First-principles data

When an O atom (bonded to 3 In and 1 Zn; 3.67 Å from the defect) at an O vacancy (charge +2; the missing O was bonded to 2 In and 2 Zn; nearest metals Zn at 2.4 Å, In at 2.5 Å, Zn at 2.7 Å, In at 2.8 Å and Zn at 2.9 Å) in amorphous ternary oxide containing indium and zinc in a mole ratio of 1 to 1 is calculated with r²SCAN (remark: not checked against measurements; a learned potential made the glass; without the cell's charged background, about 0.2 eV higher per unit of positive charge; with the core hole its sign may differ), the initial-state O 1s binding-energy shift (relative to its element's mean in the defect-free film) is 0.76 eV and the initial-state O 1s binding-energy shift (relative to the same atom without the defect) is 0.28 eV.
We ran HSE06-D3(BJ)//r2SCAN+rVV10 on the reaction MeOH → OMe* + H* (dissociative adsorption) on bare α-quartz SiO2(0001), closed by siloxane bridges (1.44 nm² cell) (remark: not checked against measurements) and found that its reaction energy (from the separated reactants to the product, at the best site found) is -0.71 eV.
We ran RPBE on r2SCAN+rVV10 geometries on wurtzite AlN(0001) sandwiched between short-circuited Ru(0001) electrodes (8 cation planes thick, hcp Ru strained to fit the film, abrupt single-domain model, with 1/3 N removed for each outermost cation at its top interface, polarized toward the top interface) (remark: not checked against measurements; a band edge may be pinned at the Fermi level; sensitive to the k-mesh in the reference capacitor) and found that its shift of the top interface's electron barrier from the stoichiometric interface's is -2.61 eV.
When the aqueous cleavage of the Si-Br bond of Si(SiH3)3-Br (a cluster model of silicon after a halogen's etch) by HF2⁻ (2 further explicit waters, etchant at 1 mol/L, associative path) is calculated with ωB97M-V/C-PCM//B3LYP-D4 (remark: this method missed its lab check; no saddle was found, so a constrained structure stands in for it), the Gibbs energy of the first transition state relative to the separated reactants (Si-F forms, 25 °C) is 33.7 kJ/mol and the Gibbs energy of the second transition state relative to the separated reactants (Si-Br breaks, 25 °C) is -28.5 kJ/mol.
We ran PBEsol on r2SCAN geometries on an added Co atom in a-HfAl2O5 (averaged over cells with only the lowest-energy site of each counted) (remark: not checked against measurements; a learned potential made the glass) and found that its transition level above valence band (+3/+2) is 0.76 eV, its transition level above valence band (+2/+1) is 2.19 eV and its transition level above valence band (+1/0) is 3.12 eV.
When Pd in an interstitial position (Pd_{i}) in sinoite (Si2N2O) (lowest-energy state along the hop path) is calculated with HSE (remark: not checked against measurements), the lowest principal value of the elastic dipole (positive if it expands the crystal) (charge 0) is 1.9 eV, the middle principal value of the elastic dipole (positive if it expands the crystal) (charge 0) is 2.1 eV and the highest principal value of the elastic dipole (positive if it expands the crystal) (charge 0) is 4.3 eV.
When Ba at the Zn position (Ba_{Zn}) in ZnO (isotropic average, with 1e20 neutral defects per cm³) is calculated with PBEsol (partly with r2SCAN force constants) + T-matrix and Boltzmann transport (remark: the same calculation in r2SCAN missed its lab check; may not be converged in the phonon mesh), the lattice thermal conductivity at 300 K (free paths limited by boundaries to 20 nm) is 8.36 W/(m K), the lattice thermal conductivity at 300 K (free paths limited by boundaries to 100 nm) is 13.9 W/(m K) and the lattice thermal conductivity at 300 K (free paths limited by boundaries to 1000 nm) is 19.1 W/(m K).
We ran r2SCAN+rVV10 on two WSSe layers sliding from AbA BcB to AbA CaC stacking, the top one S-W-Se and the bottom one Se-W-S from below (biaxial strain of -4%, stacking sequence read from the bottom up, capital letters denote anions) (remark: this method missed its lab check) and found that its width of a shear domain wall (Frenkel-Kontorova model) is 5.07 nm.
When a C atom (bonded to H and 2 C; one of 5 alike) of intact adsorbed aniline on amorphous Al2O3 with a surface OH density of 7.2 nm⁻² (coverage 0.90 × 10¹⁴ cm⁻²) is calculated with PBEsol ΔSCF on r2SCAN+rVV10 geometries (remark: not checked against measurements; one small patch, and a learned potential made the glass; the surface is metastable, as it has a lower form), the core-level C 1s binding-energy shift (relative to C bonded to H and 2 C in gaseous aniline, a mean over 5 such atoms) is 0.21 eV.
We ran r2SCAN+rVV10 on the reaction Cl(g) → Cl(surface) on Cl/Co(0001) with 9.5 Cl atoms nm⁻² adsorbed on the originally clean surface (0.63 nm^2 surface supercell) (remark: this method missed its lab check) and found that its mean reaction energy (from zero up to this coverage) is -3.60 eV.
When a Ga atom (neighbours O at 1.84, 1.89, 1.94, 2.04 and 2.04 Å; nearest metal Zn at 2.83 Å; 4.02 Å from the defect) at an O vacancy with one H 2.0 Å away (charge 0; as H on metal; the missing O was bonded to 2 Ga and 1 Zn; the metals nearest to the vacant site are Ga at 1.6 Å, Zn at 2.1 Å, Ga at 2.3 Å, Ga at 3.1 Å and Zn at 3.1 Å) in amorphous multicomponent oxide with In, Ga and Zn cations in a mole ratio of 1:2:1 is calculated with HSE06 on r2SCAN geometries (remark: a learned potential made the glass; this form is never the stable one in HSE06), the net s spin on the atom (in its PAW sphere) is 0.001 electrons, the net p spin on the atom (in its PAW sphere) is 0.002 electrons and the net d spin on the atom (in its PAW sphere) is 0.001 electrons.
We ran r2SCAN+rVV10 on an N atom (in C4H13N2Si; bonded to 2 C and Si; accepting an H bond from O) of the adsorbed product of the step O-H* + SiH(NMe2)3 → O-SiH(NMe2)2* + HNMe2 on OH/H-terminated Ge(100)-(2×1) (one of each per dimer, all OH on the same side of the dimer row) (coverage 0.78 × 10¹⁴ cm⁻²) (remark: the product may have lower forms) and found that its bond length N-C is 1.46 Å, its bond length N-Si is 1.73 Å, its hydrogen-bond length from H to its acceptor (accepted from O) is 1.85 Å and its height above the adsorbate-free surface's top heavy atom is 1.6 Å.